r2SCAN+D3(BJ)-ATM gives Al_{Ga} in orthorhombic In2Ga2P3As (space group Fmm2) (1/8 substitution) a substitution energy of -0.44 eV.

DFT-LDA predicts that Mg5Y (space group P4/mmm) has a formation energy of -0.04 eV/atom.

TPSS gives orthorhombic VO2 (space group Cmcm) a density of states within about 0.4 eV of the Fermi level of 0.359 states/eV per atom, a spin polarisation near the Fermi level of 97.02 % and a largest spin moment on one atom of 1.661 μB.

HSE06 hybrid DFT predicts that La2GeS5 (space group Pbam) (remark: doubtful: it includes the strain energy of another functional's geometry) has a formation energy of -1.58 eV/atom.

r2SCAN+D3(BJ) predicts that monoclinic Ga2TeSe (space group C2/m) has a volume of 27.7 Å³/atom.

DFT (PBEsol) predicts that cubic SrMgLaIn (space group F-43m) has a volume of 31.1 Å³/atom.

HSE06 hybrid DFT predicts that an orthorhombic ZnO(001) slab (space group Pnma) (10.4 Å thin film) has an ionization energy of 6.21 eV. In experiments on ZnO (P63mc), the ionisation energy is 8 eV (approximate).

HSE06 hybrid DFT predicts that monoclinic PbCdSn2Te4 (space group C2/m) has a theoretical smallest direct gap of 1.045 eV.

r2SCAN+SOC predicts that As_{Si} (6-fold site) in trigonal Hf2Ni12Si7 (space group P-3) (1/14 substitution) (remark: doubtful: the average over energy may be far from the value at the Fermi level itself, and can even change the other way) has a density of states within about 0.4 eV of the Fermi level of 0.492 states/eV per atom.

MS0 predicts that the (100) surface of BaPdO3 (space group C2/m) (19.5 Å film) has an ionization energy of 4.01 eV.

SOGGA gives neutral Se_{S} in triclinic ZnIn2SSe3 (space group P1) (35-atom host supercell, chemical potentials taken from the elemental phases) (remark: doubtful: it includes the strain energy of another functional's geometry) a formation energy of 0.08 eV.

SCAN predicts that Y2ScGa3O9 (space group P63) (remark: doubtful: it includes the strain energy of another functional's geometry) has a formation energy of -3.05 eV/atom.

r2SCAN meta-GGA predicts that Pt substituting for Pd (site 3 of 7) in Fe3Pd13 (space group Amm2) (1 in 26) has a density of states within about 0.4 eV of the Fermi level of 0.736 states/eV per atom, a spin polarisation near the Fermi level of -45.86 %, a net spin moment of the cell of 28.76 μB and a largest spin moment on one atom of 3.581 μB.

HSE06 hybrid DFT predicts that LiNiH3 (space group R-3m) has a theoretical band gap of 0.00 eV.

HSE06 hybrid DFT gives a monoclinic Ca2ScSbO6(010) slab (space group P21/c) (8.5 Å thin film) a theoretical smallest direct gap of 3.947 eV.

HSE06 hybrid DFT predicts that monoclinic Sr4SSe3 (space group P2/c) has a theoretical band gap of 3.14 eV.